DFT results

At the HSE06 level, Ca3NiMnO6 (R-3c) (-2.4% biaxial strain in the (11-20) plane) (remark: not the ground state) shows a magnetization M of 0.45 Bohr magnetons per atom.
According to PBEsol+SOC, Al4CoCuO8 (F-43m, #216) has a magnetization M of 0.29 Bohr magnetons per atom.